Simulation summary

TiO$_2$ in the rutile structure with Ti partially replaced by In and Ta (1 and 1, respectively, in 16 formula units), lowest arrangement found, stress-free, space group Cm, the ideal rutile cell's axes a ≤ b by LDA (remark: not checked against measurements; the rutile cell can't hold a distortion that may lower it; functionals disagree on how polar it is; undoped rutile TiO2 comes out much too soft; includes local shifts around the defects) -> average polar shift of Ti in the a direction 0.008 Å, mean Ti polar displacement along the b axis 0.008 Å, mean Ti polar displacement along the c axis 0.003 Å
(Gd, Ta) co-doped anatase TiO$_2$ (1 Gd_Ti + 1 Ta_Ti in 16 f.u.), lowest arrangement found, stress-free, space group P1, the ideal anatase cell's axes a ≤ b by r²SCAN+rVV10 (remark: not checked against measurements; includes local shifts around the defects) -> average polar shift of Ti in the a direction 0.013 Å, mean Ti polar displacement along the b axis 0.008 Å, mean Ti polar displacement along the c axis 0.006 Å
a (111) superlattice of perovskite SrTiO3 and BaZrO3, 1 and 1 cation planes in turn, stress-free, space group P1, pseudocubic axes a ≤ b ≤ c by PBEsol (remark: not checked against measurements; its symmetry isn't settled; omits the quantum motion that keeps real SrTiO3 non-polar) -> average polar shift of Ti in the a direction 0.000 Å, mean Ti polar displacement along the b axis 0.003 Å, mean Ti polar displacement along the c axis 0.000 Å, polarization P from ionic displacements and formal charges 0.5 μC/cm2
(Y, Mo) co-doped anatase TiO$_2$ (2 Y_Ti + 1 Mo_Ti in 16 f.u.), lowest arrangement found, stress-free, space group P1, the ideal anatase cell's axes a ≤ b by PBEsol (remark: not checked against measurements; includes local shifts around the defects) -> average polar shift of Ti in the a direction 0.024 Å, mean Ti polar displacement along the b axis 0.013 Å, mean Ti polar displacement along the c axis 0.001 Å
BaTiO$_3$–BaZrO$_3$ perovskite superlattice with (110) orientation, 1 and 1 cation planes in turn, stress-free, space group P4mm, pseudocubic axes a ≤ b by PBEsol (remark: not checked against measurements) -> average polar shift of Ti in the a direction 0.000 Å, mean Ti polar displacement along the b axis 0.000 Å, mean Ti polar displacement along the c axis 0.214 Å
BaTiO$_3$–BaSnO$_3$ perovskite superlattice with (111) orientation, 3 and 1 cation planes in turn, stress-free, space group C2, pseudocubic axes a ≤ b ≤ c by r²SCAN+rVV10 (remark: not checked against measurements; functionals disagree on whether it's polar) -> average polar shift of Ti in the a direction 0.000 Å, mean Ti polar displacement along the b axis 0.068 Å, mean Ti polar displacement along the c axis 0.068 Å
Ruddlesden-Popper Sr5Ti4O13 with 1 La for Sr and 1 Na for Sr in 2 formula units, lowest arrangement found, stress-free, space group P1, the ideal Ruddlesden-Popper cell's axes a ≤ b by PBEsol (remark: not checked against measurements; functionals disagree on whether it's polar; its symmetry isn't settled; includes local shifts around the defects) -> average polar shift of Ti in the a direction 0.004 Å, mean Ti polar displacement along the b axis 0.009 Å, mean Ti polar displacement along the c axis 0.050 Å
rutile-type TiO$_2$ with 2 substitutional La on the Ti sublattice and 2 interstitial Li per 8-formula-unit cell, lowest arrangement found, stress-free, space group P1, the ideal rutile cell's axes a ≤ b by LDA (remark: not checked against measurements; the rutile cell is partly reconstructed; another form of the cell is lower in this method; undoped rutile TiO2 comes out much too soft; includes local shifts around the defects) -> average polar shift of Ti in the a direction 0.026 Å, mean Ti polar displacement along the b axis 0.024 Å, mean Ti polar displacement along the c axis 0.218 Å, polarization P from ionic displacements and formal charges 24.1 μC/cm2
perovskite-phase BaTiO$_3$ with Mg occupying 1 of the Ti sites and La occupying 2 of the Ba sites in 8 formula units, lowest arrangement found, stress-free, space group Amm2, pseudocubic axes a ≤ b ≤ c by LDA (remark: not checked against measurements; functionals disagree on whether it's polar; includes local shifts around the defects) -> average polar shift of Ti in the a direction 0.000 Å, mean Ti polar displacement along the b axis 0.071 Å, mean Ti polar displacement along the c axis 0.071 Å
perovskite-phase BaTiO$_3$ with Na occupying 4 of the Ba sites and Ta occupying 4 of the Ti sites in 8 formula units, one quasi-random cell, stress-free, space group Cc, pseudocubic axes a ≤ b ≤ c by r²SCAN+rVV10 (remark: not checked against measurements; includes local shifts around the defects) -> average polar shift of Ti in the a direction 0.040 Å, mean Ti polar displacement along the b axis 0.069 Å, mean Ti polar displacement along the c axis 0.069 Å
rutile-type TiO$_2$ with 1 substitutional Nd on the Ti sublattice and 1 interstitial H per 16-formula-unit cell, lowest arrangement found, stress-free, space group P1, the ideal rutile cell's axes a ≤ b by LDA (remark: not checked against measurements; the rutile cell is partly reconstructed; the rutile cell can't hold a distortion that may lower it; undoped rutile TiO2 comes out much too soft; includes local shifts around the defects) -> average polar shift of Ti in the a direction 0.004 Å, mean Ti polar displacement along the b axis 0.026 Å, mean Ti polar displacement along the c axis 0.024 Å
TiO$_2$ in the rutile structure with Ti partially replaced by In and W (2 and 1, respectively, in 16 formula units), lowest arrangement found, stress-free, space group P1, the ideal rutile cell's axes a ≤ b by r²SCAN+rVV10 (remark: not checked against measurements; the rutile cell can't hold a distortion that may lower it; undoped rutile TiO2 comes out much too soft; includes local shifts around the defects) -> average polar shift of Ti in the a direction 0.029 Å, mean Ti polar displacement along the b axis 0.030 Å, mean Ti polar displacement along the c axis 0.022 Å, polarization P from ionic displacements and formal charges 8.9 μC/cm2